First-principles data

LiAgPb2I6 (R3); GGA-PBEsol; volume 36.1 A^3/atom